formula & symmetry & system & method & average DOS within approximately ±0.4 eV of the Fermi level [states/eV per atom] \\
\hline
MoNi$_{5}$ & F$\bar{4}$3m & substitutional vanadium impurity at the Mo site, 25% V-doped & WC & 1.008 \\
ZrMoAl$_{6}$ & P4/mmm & substitutional Hf impurity at the Zr site, 1/4 substitution & r2SCAN+SOC & 0.330 \\